Relaxed structures from a DFT study of a free-standing (111) film of 5 cation layers cut from non-polar orthorhombic (Pbcn) HfO2; indexed on a 4.9 × 5.7 × 5.2 Å cell, with 2 H2O taken up on each face per 48 Å² cell

They can include metastable forms, forms that only their symmetry keeps from distorting, and reference structures, such as a clean host or a free molecule. Many lattices were held, and may come from another functional. Learned potentials proposed many of the starting structures, and made any amorphous part.

A film (8 H, 20 Hf and 44 O atoms), relaxed in r2SCAN+rVV10:
72
Lattice="7.1478 0 0 -3.3584 6.7313 0 0 0 30.3" pbc="T T F"
H 3.171 3.611 6.998
H 0.964 4.724 7.538
O 2.544 3.877 7.677
O 0.027 4.875 7.812
H 1.406 2.697 7.876
H -0.128 5.858 8.014
O 0.637 2.247 8.316
O 4.963 2.921 8.639
O 2.917 0.526 8.673
O 2.982 6.403 8.962
Hf 0.982 0.553 9.436
Hf 4.705 1.04 9.448
Hf 3.385 4.218 9.542
Hf -0.477 3.669 9.563
O -1.899 5.213 9.916
O 1.426 4.143 10.173
O -0.564 1.773 10.479
O 3.668 2.479 10.695
O 4.334 0.028 11.165
O 1.531 0.687 11.407
O 3.287 5.13 11.557
O -0.534 4.015 11.774
Hf 1.343 5.002 12.124
Hf -2.017 5.449 12.264
Hf 3.312 1.453 12.413
Hf -0.034 1.913 12.508
O 1.807 2.915 12.838
O 5.178 1.805 13.074
O -0.234 6.195 13.267
O 0.369 0.207 13.551
O 4.653 4.42 13.943
O 1.919 5.166 14.186
O -0.15 2.891 14.418
O 3.218 1.721 14.64
Hf 5.064 2.728 15.018
Hf 1.738 3.2 15.065
Hf 3.689 5.884 15.235
Hf 0.363 6.356 15.282
O 5.567 0.632 15.66
O -1.571 6.193 15.882
O 3.507 3.918 16.114
O 0.773 4.664 16.356
O 1.268 2.146 16.749
O 5.661 2.89 17.033
O 3.607 0.547 17.225
O 3.62 6.169 17.462
Hf 1.671 0.44 17.791
Hf 5.473 0.901 17.887
Hf 0.296 3.636 18.036
Hf 4.083 4.083 18.176
O -1.188 5.07 18.525
O 2.14 3.954 18.743
O 0.106 1.666 18.893
O 4.45 2.325 19.134
O 1.759 6.606 19.605
O 2.201 0.58 19.82
O 4.001 4.941 20.128
O 0.177 3.872 20.384
Hf -1.245 5.416 20.737
Hf 2.041 4.867 20.758
Hf 4.08 1.313 20.852
Hf 0.655 1.801 20.864
O 2.444 2.682 21.338
O 5.868 1.828 21.626
O 0.464 6.164 21.661
O 0.999 0.107 21.984
H -1.593 3.227 22.287
H -3.128 6.388 22.423
O -1.748 4.21 22.489
O 2.882 5.207 22.623
H 4.463 4.361 22.763
H 2.256 5.474 23.302
